According to r²SCAN+rVV10, O$_{3}$(ads) on a-SiO$_{2}$, Si-CH$_{3}$ site density 4.1 /nm² (coverage 0.69 per nm², intact) (remark: not checked against measurements; one small patch, and a learned potential made the glass; at best metastable, as a reacted form is lower in r2SCAN+rVV10) has an adsorption energy (negative if bound) of -0.36 eV.

At the optB88-vdW//rev-vdW-DF2 level, HN(CH$_{3}$)$_{2}$* on Si-terminated Mo$_{3}$Si(110) (remark: the same calculation in rev-vdW-DF2 missed its lab check) shows an adsorption energy (negative if bound) of -1.26 eV and a formation energy (against CH4(g), NH3(g) and H2(g)) of 0.62 eV.

At the rev-vdW-DF2 level, atomic Cl adsorbed on Si-terminated tetragonal MoSi2(112) precovered with 9.7 F per nm² (1.24 nm² cell) (remark: this method missed its lab check on clean surfaces; the surface itself rearranges; the layer rearranges into a higher form than its reference, and a lower one may exist; may include a further rebuilding of the surface) shows an adsorption energy (negative if bound) of -2.91 eV and a change in adsorption energy from the clean surface (positive if weaker) of 0.87 eV.

According to rev-vdW-DF2//r²SCAN+rVV10, atomic F adsorbed on InP(100)-(2×2), ending in P dimers with one H each (coverage 0.72 per nm²) (remark: not checked against measurements; a bond of the surface opens) has an adsorption energy (negative if bound) of -3.54 eV and an adsorption energy (against half a free F2 molecule) of -2.36 eV.